Simulation summary

LC-ωPBE-D3(BJ)/SMD//B3LYP-D4 predicts that the aqueous cleavage of the Ge-Si bond of GeH2(OH)-SiH3 (a cluster model of SiGe) by F⁻ with NH4⁺ (3 further explicit waters, etchant at 1 mol/L, its parts already together, associative path) (remark: this method missed its lab check; no saddle was found, so a constrained structure stands in for it) has a Gibbs energy of activation Δ‡G for TS1 measured from the isolated reactants (formation of the Ge-F bond, 25 °C) of 43.9 kJ mol⁻¹ and a Gibbs free energy of TS2 (Ge–Si bond cleavage) relative to the separated reactants at 25 °C of 152.4 kJ mol⁻¹.
HSE06 predicts that C on the O site in A-type lanthanum(III) oxide (M_tot = 1 μ_B at q = -1, M_tot = 0 μ_B at q = -2) has a trap level Et − Ev (-/2-) of 3.62 eV and a trap depth Ec − Et (-/2-) of 1.62 eV.
PBEsol predicts that the band of the C-C stretch of CH3 bonded to C (mixed with the N-C stretch of CH2 bonded to C and N; the 3rd highest in wavenumber of 3 such; one mode per cell) at the reacting site after the step Hf(NEtMe)4 → Hf(NEtMe)3* + NEtMe* on bare buckled-dimer Ge(100)-p(2×2) surface (simulation cell of 1.3 nm²) (remark: another conformer than in r2SCAN+rVV10; the product may have lower forms) has a harmonic wavenumber of 869 cm-1.
rev-vdW-DF2 predicts that the band of the wag of NH2 bonded to Hf and Si (mixed with the rock of NH2 bonded to Si; twist of NH2 bonded to Hf and Si; the higher in wavenumber of 2 such; one mode per cell) at the reacting site after the step N-HfCl(NH2)2* + NH3 → N-Hf(NH2)3* + HCl (earlier: HfCl4 binds at N-H and loses Cl as HCl, then NH3 replaces the grafted group's Cl with NH2, releasing HCl (twice)) on β-Si3N4(0001) with NH2 and NH coverages of 6.0 and 6.0 nm⁻² (simulation cell of 1.5 nm²) (remark: not checked against measurements; the product may have lower forms) has an absolute IR intensity A per cell (E-field perpendicular to the surface) of 18 km/mol.